{"formula": "KAlMo2O8", "sg": "P-3m1", "xc": "DFT-r2SCAN", "linear pressure coefficient of Eg [meV/GPa]": 3.7, "calculated volumetric deformation potential of the energy gap [eV]": -0.13, "calculated dE_g^dir/d ln V [eV]": -0.13, "inverse volume compressibility [GPa]": 34.3}
{"formula": "half-Heusler ZrIrSb", "xc": "DFT-r2SCAN", "linear pressure coefficient of Eg [meV/GPa]": 5.8, "calculated volumetric deformation potential of the energy gap [eV]": -0.95, "calculated dE_g^dir/d ln V [eV]": -9.66, "inverse volume compressibility [GPa]": 162}
{"formula": "OsO3F2", "sg": "P21/c", "xc": "r2SCAN+rVV10", "linear pressure coefficient of Eg [meV/GPa]": -10.9, "calculated volumetric deformation potential of the energy gap [eV]": 0.26, "calculated dE_g^dir/d ln V [eV]": -0.11, "inverse volume compressibility [GPa]": 23.5}
{"formula": "BaAl2O4", "sg": "P212121", "xc": "DFT-r2SCAN", "linear pressure coefficient of Eg [meV/GPa]": 36.0, "calculated volumetric deformation potential of the energy gap [eV]": -3.38, "calculated dE_g^dir/d ln V [eV]": -3.48, "inverse volume compressibility [GPa]": 93.8}
{"formula": "LaNb(PO4)2(SO4)", "sg": "Cc", "xc": "DFT-r2SCAN", "linear pressure coefficient of Eg [meV/GPa]": 36.3, "calculated volumetric deformation potential of the energy gap [eV]": -2.25, "calculated dE_g^dir/d ln V [eV]": -2.25, "inverse volume compressibility [GPa]": 61.9}
{"formula": "TeSe5", "sg": "C2", "xc": "r2SCAN+rVV10", "linear pressure coefficient of Eg [meV/GPa]": -198, "calculated volumetric deformation potential of the energy gap [eV]": 3.18, "calculated dE_g^dir/d ln V [eV]": 3.83, "inverse volume compressibility [GPa]": 16.1}
{"formula": "Y2MoSiO8", "sg": "I-4", "xc": "DFT-r2SCAN", "linear pressure coefficient of Eg [meV/GPa]": 17.1, "calculated volumetric deformation potential of the energy gap [eV]": -2.77, "calculated dE_g^dir/d ln V [eV]": -3.51, "inverse volume compressibility [GPa]": 162}
{"formula": "NaSbF6", "sg": "Fm-3m", "xc": "DFT-r2SCAN", "linear pressure coefficient of Eg [meV/GPa]": 57.2, "calculated volumetric deformation potential of the energy gap [eV]": -1.45, "calculated dE_g^dir/d ln V [eV]": -1.45, "inverse volume compressibility [GPa]": 25.4}
{"formula": "Ba2Se3", "sg": "I41md", "xc": "r2SCAN+rVV10", "linear pressure coefficient of Eg [meV/GPa]": -38.4, "calculated volumetric deformation potential of the energy gap [eV]": 1.32, "calculated dE_g^dir/d ln V [eV]": 1.33, "inverse volume compressibility [GPa]": 34.5}
{"formula": "NaCo2As3O10", "sg": "P-1", "xc": "r2SCAN+U", "linear pressure coefficient of Eg [meV/GPa]": 9.0, "calculated volumetric deformation potential of the energy gap [eV]": -0.62, "calculated dE_g^dir/d ln V [eV]": -0.62, "normalized volume derivative of the magnetic moment, (V/M)(dM/dV)": 0.01, "inverse volume compressibility [GPa]": 68.9}
{"formula": "KVO3", "sg": "Pbcm", "xc": "DFT-r2SCAN", "linear pressure coefficient of Eg [meV/GPa]": 1.8, "calculated volumetric deformation potential of the energy gap [eV]": -0.06, "calculated dE_g^dir/d ln V [eV]": -0.14, "inverse volume compressibility [GPa]": 31.9, "expt.": "bulk modulus = 84.7 GPa (single crystal, isothermal, linear P-V fit, single-crystal XRD)"}
{"formula": "C3H6N2O4", "sg": "P21/c", "xc": "r2SCAN+rVV10", "linear pressure coefficient of Eg [meV/GPa]": -80.2, "calculated volumetric deformation potential of the energy gap [eV]": 1.15, "calculated dE_g^dir/d ln V [eV]": 1.10, "inverse volume compressibility [GPa]": 14.3}
{"formula": "CoTeO3", "sg": "Pnma", "xc": "r2SCAN+U", "linear pressure coefficient of Eg [meV/GPa]": -5.6, "calculated volumetric deformation potential of the energy gap [eV]": 0.56, "calculated dE_g^dir/d ln V [eV]": 0.56, "normalized volume derivative of the magnetic moment, (V/M)(dM/dV)": 0.07, "inverse volume compressibility [GPa]": 99.9}
{"formula": "Cu2HgSiS4", "sg": "Pmn21", "xc": "DFT-r2SCAN", "linear pressure coefficient of Eg [meV/GPa]": 45.3, "calculated volumetric deformation potential of the energy gap [eV]": -3.59, "calculated dE_g^dir/d ln V [eV]": -3.59, "inverse volume compressibility [GPa]": 79.3}
{"formula": "In4(P2S6)3", "sg": "P21/c", "xc": "r2SCAN+rVV10", "linear pressure coefficient of Eg [meV/GPa]": 78.2, "calculated volumetric deformation potential of the energy gap [eV]": -1.87, "calculated dE_g^dir/d ln V [eV]": -2.45, "inverse volume compressibility [GPa]": 23.9}
{"formula": "Ba3AlP3", "sg": "Cmce", "xc": "r2SCAN+rVV10", "linear pressure coefficient of Eg [meV/GPa]": -38.2, "calculated volumetric deformation potential of the energy gap [eV]": 1.72, "calculated dE_g^dir/d ln V [eV]": 1.74, "inverse volume compressibility [GPa]": 45.0}
{"formula": "Zn2In2O5", "sg": "R3m", "xc": "DFT-r2SCAN", "linear pressure coefficient of Eg [meV/GPa]": 19.2, "calculated volumetric deformation potential of the energy gap [eV]": -2.94, "calculated dE_g^dir/d ln V [eV]": -2.94, "inverse volume compressibility [GPa]": 153}
{"formula": "LaLu3S6", "sg": "P21/m", "xc": "DFT-r2SCAN", "linear pressure coefficient of Eg [meV/GPa]": -39.3, "calculated volumetric deformation potential of the energy gap [eV]": 3.08, "calculated dE_g^dir/d ln V [eV]": 3.08, "inverse volume compressibility [GPa]": 78.5}
{"formula": "CuNiGaF6", "sg": "P-31c", "xc": "r2SCAN+U", "linear pressure coefficient of Eg [meV/GPa]": -17.5, "calculated volumetric deformation potential of the energy gap [eV]": 1.10, "calculated dE_g^dir/d ln V [eV]": 1.06, "normalized volume derivative of the magnetic moment, (V/M)(dM/dV)": 0.07, "inverse volume compressibility [GPa]": 62.7}
{"formula": "CaAl2B28", "sg": "P1", "xc": "DFT-r2SCAN", "linear pressure coefficient of Eg [meV/GPa]": -1.4, "calculated volumetric deformation potential of the energy gap [eV]": 0.26, "inverse volume compressibility [GPa]": 192}
{"formula": "BaZrWO6", "sg": "P-31c", "xc": "DFT-r2SCAN", "linear pressure coefficient of Eg [meV/GPa]": 6.5, "calculated volumetric deformation potential of the energy gap [eV]": -0.51, "calculated dE_g^dir/d ln V [eV]": -0.51, "inverse volume compressibility [GPa]": 78.7}
{"formula": "CoMn2O6", "sg": "Cmce", "xc": "r2SCAN+U+rVV10", "linear pressure coefficient of Eg [meV/GPa]": -68.7, "calculated volumetric deformation potential of the energy gap [eV]": 2.89, "calculated dE_g^dir/d ln V [eV]": 2.04, "normalized volume derivative of the magnetic moment, (V/M)(dM/dV)": 0.14, "inverse volume compressibility [GPa]": 42.1}
{"formula": "Sr6PN2F3", "sg": "C2/m", "xc": "DFT-r2SCAN", "linear pressure coefficient of Eg [meV/GPa]": 194, "calculated volumetric deformation potential of the energy gap [eV]": -5.00, "calculated dE_g^dir/d ln V [eV]": -5.45, "inverse volume compressibility [GPa]": 25.8}
{"formula": "Ag4ZnF6", "sg": "P4/mnc", "xc": "DFT-r2SCAN", "linear pressure coefficient of Eg [meV/GPa]": -23.6, "calculated volumetric deformation potential of the energy gap [eV]": 1.33, "calculated dE_g^dir/d ln V [eV]": 1.33, "inverse volume compressibility [GPa]": 56.4}
{"formula": "SrCuAlSe3", "sg": "P21/m", "xc": "DFT-r2SCAN", "linear pressure coefficient of Eg [meV/GPa]": 11.0, "calculated volumetric deformation potential of the energy gap [eV]": -0.59, "inverse volume compressibility [GPa]": 53.7}
{"formula": "AgPdRhO4", "sg": "Imma", "xc": "DFT-r2SCAN", "linear pressure coefficient of Eg [meV/GPa]": 5.4, "calculated volumetric deformation potential of the energy gap [eV]": -0.88, "calculated dE_g^dir/d ln V [eV]": -0.59, "inverse volume compressibility [GPa]": 165}
{"formula": "Ba5SnTe6", "sg": "C2/m", "xc": "r2SCAN+rVV10", "linear pressure coefficient of Eg [meV/GPa]": -93.3, "calculated volumetric deformation potential of the energy gap [eV]": 3.15, "calculated dE_g^dir/d ln V [eV]": 3.01, "inverse volume compressibility [GPa]": 33.8}
{"formula": "Sn2OF2", "sg": "P21/m", "xc": "r2SCAN+rVV10", "linear pressure coefficient of Eg [meV/GPa]": -465, "calculated volumetric deformation potential of the energy gap [eV]": 5.39, "calculated dE_g^dir/d ln V [eV]": 2.60, "inverse volume compressibility [GPa]": 11.6}
{"formula": "C4H7K3O12P2", "sg": "P-1", "xc": "r2SCAN+rVV10", "linear pressure coefficient of Eg [meV/GPa]": 18.0, "calculated volumetric deformation potential of the energy gap [eV]": -0.33, "calculated dE_g^dir/d ln V [eV]": -0.65, "inverse volume compressibility [GPa]": 18.4}
{"formula": "C9H11ClCuN6", "sg": "Pmn21", "xc": "r2SCAN+rVV10", "linear pressure coefficient of Eg [meV/GPa]": -15.4, "calculated volumetric deformation potential of the energy gap [eV]": 0.22, "calculated dE_g^dir/d ln V [eV]": 0.10, "inverse volume compressibility [GPa]": 14.3}
{"formula": "CoFeP4O12", "sg": "C2/c", "xc": "r2SCAN+U", "linear pressure coefficient of Eg [meV/GPa]": -3.7, "calculated volumetric deformation potential of the energy gap [eV]": 0.23, "calculated dE_g^dir/d ln V [eV]": 0.24, "normalized volume derivative of the magnetic moment, (V/M)(dM/dV)": 0.00, "inverse volume compressibility [GPa]": 63.7}
{"formula": "SrO", "sg": "P63/mmc", "xc": "DFT-r2SCAN", "linear pressure coefficient of Eg [meV/GPa]": 7.9, "calculated volumetric deformation potential of the energy gap [eV]": -0.70, "calculated dE_g^dir/d ln V [eV]": -6.07, "inverse volume compressibility [GPa]": 89.7, "expt.": "SrO (rocksalt, Fm-3m): bulk modulus = 88 GPa (adiabatic)"}